First-principles data

We ran r²SCAN on TaNb3Ru6 in Amm2 and found that its formation enthalpy is -0.22 eV per atom.
When a neutral copper-on-nitrogen antisite defect in C2 Cu1 N1 Zr4 in R-3m (vs. pure elements, 32 atoms/cell) is calculated with PBEsol, the formation energy is 5.36 eV.
We ran r²SCAN on Ga substituting for Al (13-fold site) in Ti2RuNi2Al5 in P4/mmm (1 in 20) and found that its electronic DOS in a window of about ±0.4 eV centered on the Fermi energy is 0.565 states/eV per atom.
We ran r²SCAN on zinc-site aluminum in Pb1 S4 Sn2 Zn1 in P1 (1 out of 4) and found that its lattice parameter a is 3.911 angstrom, its unit-cell parameter b is 7.000 angstrom, its c is 8.052 angstrom, its average nearest-neighbor distance at the 4-coordinate dopant site is 2.273 angstrom and its relative change in volume per atom is 0.222 %.
When half-Heusler ZrIrAs in F-43m is calculated with PBEsol, the mean atomic volume is 18.8 Å3/atom.
When Mg1 Sc2 Sn1 in P4/mmm is calculated with OFR2, the electronic DOS in a window of about ±0.4 eV centered on the Fermi energy is 0.942 states/eV per atom.
We ran r2SCAN+D3(BJ)-ATM on AuAg2In4 in P-1 and found that its computed electronic band gap is 0.00 eV.
When ordered Mg0.6Cd0.2Hg0.2Se0.2Te0.8 in Cm is calculated with MACE-MPA-0+D3(BJ) (machine-learned potential), the GH is 12.48 GPa, the Young's modulus (Voigt–Reuss–Hill average) is 33.89 GPa, the highest Gamma-point phonon wavenumber of the calculated cell is 282.4 1/cm, the energy of mixing ΔE_mix (reference states: Cd4HgSeTe4 and Mg4HgSeTe4, both in space group Imm2) is -0.310 meV atom⁻¹, the ν (Hill average) is 0.357 and the isotropic aggregate VP is 3.369 km s⁻¹.
We ran PBEsol on the (110) surface of MnFe2Ga in Fm-3m (7.9 Å film) (remark: not the ground state) and found that its magnetic moment is 0.90 μ_B/atom.
We ran SCAN+rVV10 on Ba2MgAl2As4 in C2/m and found that its hole effective mass (harmonic mean over directions) is 0.492 m₀.
We ran LDA on a neutral silicon interstitial in Ir1 Pt3 Si4 Zr2 in P-4m2 (vs. pure elements, 40 atoms/cell) (remark: doubtful: it includes the strain energy of another functional's geometry) and found that its formation energy is 2.65 eV.
When tantalum-site zirconium in Ta2AlC MAX phase in P63/mmc (2.78% Zr doping) is calculated with OFR2, the electronic DOS in a window of about ±0.4 eV centered on the Fermi energy is 0.308 states/eV per atom.
When the (10-11) surface of Ag2 Cr2 Se6 Ti1 in P-31m (d_slab = 8.3 Å) is calculated with HSE06, the ionisation energy is 5.99 eV.
We ran PBEsol on a neutral copper interstitial in As2 Cu1 Pt1 Sr1 in P4/nmm (vs. pure elements, 30 atoms/cell) and found that its formation energy is 1.80 eV.
We ran TPSS on antimony-site germanium in Ni1 Pd1 Sb1 in F-43m (1 out of 8) (remark: doubtful: it includes the strain energy of another functional's geometry) and found that its energy of substitution is 0.41 eV.
We ran HSE06 on the (100) surface of Ag1 O4 V1 Zn1 in I-4 (d_slab = 5.1 Å) and found that its ionisation energy is 7.85 eV.